Calculated properties

[r2SCAN] La2TiPt3Ga4 [P-4m2, no. 115]: minimum Pt–Ga interatomic distance = 2.53 Å, minimum Ti–Ga interatomic distance = 2.63 Å, minimum La–Ga interatomic distance = 3.25 Å
[r2SCAN] Li3CeNp2Se6 [C2/m, no. 12]: minimum Li–Se interatomic distance = 2.86 Å, minimum Np–Se interatomic distance = 2.94 Å, minimum Ce–Se interatomic distance = 2.97 Å